Simulation summary

* RbPdF4 (space group C2/c): DFT (r2SCAN) magnetic moment 0.00 μ_B/atom
* RhPt3Cu2 (space group P4/mmm): DFT (r2SCAN) magnetic moment 0.28 μ_B/atom
* K2AgCu3F12 (space group Cm): DFT (r2SCAN) magnetic moment 0.00 μ_B/atom
* URuH5 (space group Immm): DFT (r2SCAN) magnetic moment 0.00 μ_B/atom